Calculations on an O vacancy holding two H in amorphous In-Ga-Zn oxide (In:Ga:Zn = 1:3:6) with HSE06 (remark: a learned potential made the glass; not checked against measurements; a larger cell would probably lower r2SCAN's barrier at some sites) yield a std. dev. over sites of the lowest activation energy Ea for forming H₂ from two metal–hydrogen bonds in one step (charge 0) of 0.36 eV. With BEEF-vdW on rev-vdW-DF2 geometries, we obtain for an ordered monolayer of the alcohol C18H38O (R-OH → RO* + H*, R = octadecyl, H* on a surface anion) on adsorbate-free β-phase Ga₂O₃(010) (2.91 molecules per nm², 2 per cell) (remark: not checked against measurements; the uncoated surface has a lower, rebuilt form) a reaction energy per molecule relative to the uncoated surface and gas-phase molecules (negative = favorable) of -2.86 eV. With PBEsol, we obtain for a 5-atom Mg cluster on β-Si3N4(10-10) with 4.5 NH2 and 4.5 NH per nm² (lowest form found, unreacted with the surface) (remark: the same calculation in r2SCAN+rVV10 missed its lab check; may include a change of the surface itself) an energy to remove one atom from the cluster as an isolated adatom of 0.63 eV. Calculations on the etch step (*Ge)2(*SiH)Ge• + C2F6(g) → (*Ge)2(*SiH)GeF + CF3(CF2)(g) (the dangling bond taking F from C2F6) on (2×1) Si₀.₅Ge₀.₅(100) with one hydrogen atom chemisorbed on each atom of the surface dimers (1.22 nm² cell) with r2SCAN+rVV10 (remark: one random arrangement of the alloy) yield a Ge-F distance at the transition state (a bond that the reaction forms) of 2.09 Å, a fluorine–carbon separation in the transition state for the bond that breaks of 1.75 Å and a lower limit on the imaginary-mode frequency νi at the saddle point of 607 cm⁻¹. With harmonic transition-state theory on r2SCAN+rVV10//rev-vdW-DF2, we obtain for the reaction Ni(CH2CHCH2)* → Ni* + CH2CHCH2* on Al-terminated NiAl(100) (remark: the same calculation in rev-vdW-DF2 missed its lab check on barriers) a log10(k1/s⁻¹), forward step, T = 200 °C of 1.5, a log10(k1/s⁻¹), forward step, T = 300 °C of 3.5, a log10(k1/s⁻¹), forward step, T = 400 °C of 4.9 and a log10 of the backward rate constant in site⁻¹ s⁻¹ at 300 °C and unit coverages of 5.8. With B3LYP-D4/C-PCM, we obtain for the first intermediate in the aqueous cleavage of the Si-O bond of SiF-O at a corner of the cube Si8O12, whose other corners bear H (a cluster model of SiO2) by HF (3 further explicit waters, etchant at 1 mol/L, associative path; at this point: adduct) a distance between the central Si and the leaving O of 1.666 Å. Calculations on one Mn atom adsorbed on clean p(2×2)-reconstructed Si(100) with asymmetric dimers with PBEsol (remark: the same calculation in r2SCAN+rVV10 missed its lab check on barriers; the adatom is metastable, as it's lower once it enters or rearranges the surface; it may sink or react before it hops; probably depends on the cell's size; assumes that the spin changes freely along the path; functionals disagree on its spin) yield an adatom migration barrier for hopping in the most favorable direction of 0.788 eV and an adatom migration barrier for hopping in the second most favourable direction of 0.842 eV. Calculations on a pair of nitrogen interstitials in cobalt (Fm3̄m) (108-site supercell, 4.96 Å apart, sharing no host neighbours, each N beside 6 Co) with r²SCAN yield an atomic magnetic moment of nitrogen of 0.03 μB. With LAK on r2SCAN geometries, we obtain for a Ga atom (neighbours O at 1.83, 1.86, 1.86, 2.02 and 2.34 Å; nearest metal In at 3.11 Å; 3.08 Å from the defect) at interstitial H (charge +1; as a hydroxyl; nearest metals Ga at 2.4 Å, In at 2.6 Å, Ga at 2.8 Å, Ga at 2.9 Å and In at 3.0 Å) in amorphous In-Ga-O with In:Ga = 2:1 (remark: such values missed their lab check; a learned potential made the glass) a ⁷¹Ga quadrupolar coupling constant C_Q of 26.8 MHz and a quadrupolar asymmetry parameter ηQ of 0.02. With HSE06 (relaxed in HSE06), we obtain for oxygen interstitial (O_i) in low-density amorphous InGaZnO₄, density 5.24 g/cc (at a site where it rests at charge 0 as a peroxide ion, with O bonded to Ga at 1.89 Å, Zn at 2.11 Å, and O bonded to Ga at 1.93 Å, Zn at 2.18 Å) (remark: a learned potential made the glass; not checked against measurements, and a related check on crystals missed; one site in one model; includes a lasting rearrangement of the glass; a lower form of another sort isn't counted) an Ec − ε(-1/-2) of 2.01 eV and an ε(-1/-2) − Ev of 0.53 eV. Calculations on Ni₄₅Al₃₀C₂₅ as a non-crystalline solid (melt-quenched, atoms at rest) with PBEsol + Kubo-Greenwood (remark: the same calculation in r2SCAN missed its lab check on glasses; some light atoms bonded to each other; not fully relaxed; a learned potential made the glass) yield a residual electrical resistivity ρ_res of 195 micro-ohm cm. Calculations on an O atom (bonded to 2 Ge at 1.76 Å with an angle of 125°; 4.2 Å from the defect's centre; 5.0 Å into the amorphous GeO2 from the interface) at a Ge dangling bond (backed by three O) (charge -1; 3.4 Å into the amorphous GeO2 from the interface) in a stack of GeO₂ layer on the (001) surface of germanium with HSE06 (remark: one small model of the interface) yield an IAO partial charge on O in the ground state of -0.82 e. With HSE06 on r2SCAN+rVV10 geometries, we obtain for polar orthorhombic (Pca21) ZrO2 with Er on 6.25% of the cation sites and compensating vacancies on 1.56% of the O sites ((111) film at -2% biaxial strain, one quasi-random Zr30Er2O63 cell, uniform polarization reversal through the tetragonal structure) (remark: 4f levels left out) a calculated VBM–CBM gap (at the transition state) of 5.2 eV. With HSE06, we obtain for a pair made of a C substitutional on B and a C substitutional on B in hexagonal boron nitride (at the measured lattice, charge +1, spin 1/2, about C2v symmetry, nucleus: N with 1 C at 1.39 Å and 2 B at 1.46 to 1.47 Å, 1.39 Å from the atom with the most spin, mean of 2 alike) a ¹⁴N isotropic hyperfine coupling constant of -0.98 MHz, a dipolar hyperfine coupling T of ¹⁴N (A∥ = A_iso + 2T) of 3.36 MHz, a ¹⁴N NQCC of 2.52 MHz, an electric field gradient asymmetry parameter of 0.33, an atomic spin population (Voronoi partitioning) of 0.056 electrons and a PAW-sphere p spin population of the atom of 0.030 electrons. With r2SCAN+rVV10, we obtain for a neutral Ga atom on Si's site in clean Si(001)-2×1, with its top layer of As (2.36 nm² cell) (remark: includes a rearrangement of the surface) an average Ga bond length to host neighbours, layer 3 (under a dimer row) of 2.37 Å. With HSE06, we obtain for near-interface Al_In plus F in an a-HfO₂/a-In₂O₃ stack (6.7 Å into the amorphous In2O3 from interface 1) (remark: one site in one model; shallow levels aren't counted; includes a wider rearrangement of the stack; a charge that is stable in HSE06 wasn't tried in r2SCAN) a thermodynamically stable charge state with EF at the valence band maximum of amorphous In₂O₃ of 2 e and a thermodynamically stable charge state for EF at the a-In₂O₃ CBM of -1 e. Calculations on an O atom (of a hydroxyl; neighbours In at 2.16 Å (which has 6 O), In at 2.22 Å (5 O); H at 0.978 Å; 0.98 Å from the defect) at interstitial H (charge -1; as a hydroxyl; nearest metals Zn at 2.5 Å, In at 2.6 Å, In at 2.8 Å, Zn at 2.8 Å and In at 3.5 Å) in amorphous In-Zn-O with In:Zn = 1:1 with HSE06 on r2SCAN geometries (remark: such values missed their lab check; a learned potential made the glass; it may ionize in a larger cell; metals trap two of the electrons, and in HSE06 such forms are almost never as stable as charge +1; includes a lasting rearrangement of the glass) yield an electric quadrupole coupling constant C_Q of the O-17 nucleus of -5.65 MHz and a quadrupolar asymmetry parameter ηQ of 0.86. Calculations on a Zr atom (in Cl3Zr; bonded to 3 Cl, and to 2 O of the surface) of the adsorbed product of the step O-H* + ZrCl4 → O-ZrCl3* + HCl on amorphous HfO₂ bearing 6.7 OH groups per square nanometer (coverage 0.84 per nm²) with r2SCAN ΔSCF on r2SCAN+rVV10 geometries (remark: not checked against measurements; one small patch, and a learned potential made the glass; the product may have lower forms; less sure for a transition metal in a compound) yield a Zr 3d5/2 XPS peak shift in binding energy, referenced to Zr with 4 bonded Cl neighbours in ZrCl₄ vapour of -2.92 eV, an initial-state Zr 3d5/2 chemical shift referenced to Zr bonded to 4 Cl atoms in the free ZrCl₄ molecule of -2.00 eV and a screening contribution to the Zr 3d5/2 binding energy shift with respect to Zr bound to 4 Cl atoms in gaseous ZrCl₄ of -0.92 eV. Calculations on a pair made of antisite Si on the Hf sublattice and an O vacancy defect in hafnon (hafnium silicate) (in its lowest form at each charge) with HSE06 (remark: its two charges lie on unlike sites or axes; not checked against measurements) yield an ε(+2/0) − Ev of 3.79 eV, a ∂(ε(+2/0) − E_VBM)/∂P of 6 meV/GPa and a pressure coefficient of EC − ε(+2/0) of 19 meV/GPa. Calculations on the dissociation of adsorbed CHOH into adsorbed HCO and H on Rh(100) with harmonic transition-state theory on RPBE//rev-vdW-DF2 (remark: further bonds break past the saddle) yield a log10(k1/s⁻¹), forward step, T = 200 °C of 8.5, a log10(k1/s⁻¹), forward step, T = 300 °C of 9.4, a log10(k1/s⁻¹), forward step, T = 400 °C of 9.9 and a log10 of the backward rate constant in site⁻¹ s⁻¹ at 300 °C and unit coverages of 4.6. With HSE06, we obtain for a pair made of a Ca substitutional on Al and an interstitial H atom in alpha-aluminum oxide (charge +1, spin 1/2, about C1 symmetry, nucleus: Ca with 7 O at 2.08 to 2.89 Å and 1 H at 2.15 Å, part of the defect, 3.99 Å from the atom with the most spin) (remark: the isotropic part lacks core polarization) a principal ⁴³Ca hyperfine coupling smallest in magnitude of -10.3 MHz, a middle principal ⁴³Ca hyperfine interaction constant by absolute value of -10.3 MHz and a ⁴³Ca principal hyperfine constant A3 (largest in magnitude) of -20.3 MHz. With ωB97X-D3(BJ), we obtain for the gas-phase protolysis Ni(acac)2 + HN(CH3)2 → Ni(N(CH3)2)(acac) + Hacac (Hacac: acetylacetone (enol), acac: acetylacetonate) (remark: a ground state's spin is unsure) a reaction entropy ΔSr (298 K, 1 bar) of 16.2 J/(mol K) and a vibrational zero-point term in ΔrH of -2.3 kJ mol⁻¹. Calculations on vacancy-mediated migration of Cr in zirconium diboride (P6/mmm) (on Zr's site, paired with a vacancy of Zr) with optB86b-vdW on r2SCAN geometries (remark: the same calculation in r2SCAN missed its lab check; may not be converged with the cell's size) yield an activation energy for diffusion with a frozen-in vacancy concentration of 4.86 eV. Calculations on scission of surface-bound W(CH₃)(CH) into surface-bound W(CH₃) and CH on W(110) with r2SCAN+rVV10//rev-vdW-DF2 (remark: the same calculation in rev-vdW-DF2 missed its lab check) yield a forward activation barrier from the adsorbed reactant of 0.92 eV.